Computed values

| formula | system | theory | remark | result |
|---|---|---|---|---|
| hydroxylated hexagonal La₂O₃(0001) (10.0 OH/nm²) | reaction MoO2Cl2 → MoO2Cl* + Cl*, supercell area 1.20 nm², p_gas = 10 Pa | transition-state theory on optB88-vdW//r2SCAN+rVV10 | r2SCAN+rVV10 missed its lab check on sticking probabilities; a higher saddle may lie on the way; an unconfirmed saddle; other bonds change too; the product is barely a minimum; the slab has a lower form; the surface has many forms, and lower ones may exist; with estimated vibrations | base-10 logarithm of the reverse rate coefficient in s⁻¹ at 250 °C 12.3 |
| amorphous HfO2 with 6.7 OH per nm², carrying the product of O-H* + RuCpEt(CO)2 → O-RuEt(CO)2* + CpH | reaction RuEt(CO)2* + H2 → RuH(CO)2* + C2H6, supercell area 1.19 nm², p_gas = 10 Pa | transition-state theory on HSE06-D3(BJ)//r2SCAN+rVV10 | not checked against measurements; one patch of a glass that a learned potential made; the precursor's own reaction is doubtful | base-10 logarithm of the reverse rate coefficient in s⁻¹ at 250 °C 2.5; log10 of the reactive sticking coefficient at 250 °C -5.9 |
| bare Mo(110) | reaction C2H5S* → C2H5* + S* at a full inhibitor layer of diethyl sulfide (bound by Et2S → C2H5S* + C2H5*; 2.6 per nm²), 1.54 nm² cell | transition-state theory on rev-vdW-DF2//r2SCAN+rVV10 | r2SCAN+rVV10 missed its lab check on layers' densities and losses; other bonds change too; the products may lie far above their lowest places; the reference surface relaxed to a lower form; with estimated vibrations | base-10 logarithm of the reverse rate coefficient in s⁻¹ at 250 °C 4.0 |
| bare Cu(111) | reaction Ru(tmm)(CO)3 → Ru(tmm)(CO)2* + CO* (Ru(tmm)(CO)3 = tricarbonyl(trimethylenemethane)ruthenium) at a full inhibitor layer of trichloro(propyl)silane (bound by Si(nPr)Cl3 → SiC3H7Cl2* + Cl*; 2.0 per nm²), less one molecule per cell,, 1.48 nm² cell, gas at 10 Pa | transition-state theory on optB88-vdW//r2SCAN+rVV10 | not checked against measurements; a higher saddle may lie on the way; the inhibitors move aside, over an unknown barrier; with estimated vibrations | base-10 logarithm of the reverse rate coefficient in s⁻¹ at 250 °C 4.2; log10 of the forward rate per site in s⁻¹ at 250 °C, ignoring the reverse reaction 0.7 |
| bare TiN(100) | reaction [C2H5S]* + Mo(CO)6 → [C2H5S]Mo(CO)5* + CO at a full inhibitor layer of ethanethiol (bound by EtSH → C2H5S* + ½ H2; 5.0 per nm²), 1.78 nm² cell, gas at 10 Pa | transition-state theory on rev-vdW-DF2//r2SCAN+rVV10 | not checked against measurements; an unconfirmed saddle; other bonds change too; with estimated vibrations | base-10 logarithm of the reverse rate coefficient in s⁻¹ at 250 °C 7.0; log10 of the reactive sticking coefficient at 250 °C -19.5 |
| W (110), bare | reaction Hf(NMe2)4 → C8H23HfN4* + H* (by C-H scission; Hf(NMe2)4 = tetrakis(dimethylamido)hafnium) at a full inhibitor layer of pinacolborane (bound by HBpin → BC6H12O2* + ½ H2; 2.7 per nm²), supercell area 1.48 nm², p_gas = 10 Pa | transition-state theory on optB88-vdW//r2SCAN+rVV10 | not checked against measurements; a product has no bond to the surface, and might desorb; with estimated vibrations | base-10 logarithm of the reverse rate coefficient in s⁻¹ at 250 °C -0.5 |
| amorphous Al₂O₃ film surface with an areal OH density of 7.2/nm² | reaction C8H11O3Si* + H2 → C8H12O3Si + H* at a full inhibitor layer of trimethoxy(phenyl)silane (bound by SiPh(OMe)3 + H* → SiC8H11O2* + CH4O; 1.8 per nm²), supercell area 1.11 nm², p_gas = 10 Pa | transition-state theory on ωB97M-V//r2SCAN+rVV10 | r2SCAN+rVV10 missed its lab check on layers' densities and losses; crowded by its periodic images; one patch of a glass that a learned potential made; other bonds change too; the slab has a lower form; with estimated vibrations | base-10 logarithm of the reverse rate coefficient in s⁻¹ at 250 °C 8.5 |
| chlorine-functionalized SiO₂(101) in the α-cristobalite phase with 4.9 Cl per nm² | reaction Cl* + RuO4 → RuO4Cl* (bound by one of its O in the place of that Cl), supercell area 1.63 nm², p_gas = 10 Pa | transition-state theory on ωB97M-V//r2SCAN+rVV10 | r2SCAN+rVV10 missed its lab check on sticking probabilities; its electronic state is in doubt | base-10 logarithm of the reverse rate coefficient in s⁻¹ at 250 °C 5.2 |
| Co (0001), bare | reaction HfCp2Me2 → C12H15Hf* + H* (by C-H scission; HfCp2Me2 = bis(cyclopentadienyl)dimethylhafnium), supercell area 0.84 nm², p_gas = 10 Pa | transition-state theory on optB88-vdW//r2SCAN+rVV10 | r2SCAN+rVV10 missed its lab check on sticking probabilities; crowded by its periodic images; other bonds change too | base-10 logarithm of the reverse rate coefficient in s⁻¹ at 250 °C 7.3 |
| silicon (100)-(2×1) surface in which every dimer carries one NH₂ group and one hydrogen atom (NH₂ always on the same side of the row) | reaction Si-H* + Ru(EtCp)2 → Si-Ru(EtCp)* + EtCpH (Ru(EtCp)2 = bis(ethylcyclopentadienyl)ruthenium) at a full inhibitor layer of butanethiol (bound by BuSH + NH2* → C4H9S* + NH3; 3.4 per nm²), less one molecule per cell,, supercell area 1.18 nm², p_gas = 10 Pa | transition-state theory on rev-vdW-DF2//r2SCAN+rVV10 | not checked against measurements; a spectator ligand has slipped on or left its metal; an unconfirmed saddle; with estimated vibrations | base-10 logarithm of the reverse rate coefficient in s⁻¹ at 250 °C 2.5; log10 of the reactive sticking coefficient at 250 °C -20.9 |
| Ru (0001), bare | reaction HfCl4 → HfCl4* (between the inhibitors) at a full inhibitor layer of (dimethylamino)dimethyl(octyl)silane (bound by SiMe2(nOct)(NMe2) → SiC12H28N* + ½ H2; 1.9 per nm²), less one molecule per cell,, supercell area 1.57 nm², p_gas = 10 Pa | transition-state theory on optB88-vdW//r2SCAN+rVV10 | not checked against measurements; from a constrained structure, not a true saddle; the inhibitors move aside, over an unknown barrier; the reference layer relaxed to a lower form; the top may be a constrained point on the way into the layer; with estimated vibrations | base-10 logarithm of the reverse rate coefficient in s⁻¹ at 250 °C -5.0; log10 of the reactive sticking coefficient at 250 °C 0.0 |
| bare C54-TiSi2(001) | reaction C2H3O2* + H2O → AcOH + OH* at a full inhibitor layer of acetic acid (bound by AcOH → C2H3O2* + H*; 3.2 per nm²), 1.57 nm² cell, gas at 10 Pa | transition-state theory on optB88-vdW//r2SCAN+rVV10 | r2SCAN+rVV10 missed its lab check on layers' densities and losses; the slab has a lower form | base-10 logarithm of the reverse rate coefficient in s⁻¹ at 250 °C 11.9; E_a,des of the gaseous product at 250 °C (Arrhenius) 1.33 eV; log10 k in s⁻¹ for the product desorption step at 250 °C 4.6; log10 of the reactive sticking coefficient at 250 °C -9.7 |